Computed values

Compound  Case  Theory  Remark  Result
polar orthorhombic (Pca21) HfO2 with Gd on 12.5% of the cation sites and compensating vacancies on 3.12% of the O sites  (111) film at -2% biaxial strain, one quasi-random Hf28Gd4O62 cell  DFT (LDA)  not checked against measurements  a-axis lattice parameter 5.154 angstrom; unit-cell dimension along the b axis 4.997 angstrom; c-axis length 5.057 angstrom
Al0.75Sc0.25N in the NaCl (B1) structure containing 4.17% gadolinium on the metal sites  stress-free, one quasi-random Al34Sc12Gd2N48 cell  DFT-r2SCAN  not checked against measurements  a-axis lattice parameter 4.229 angstrom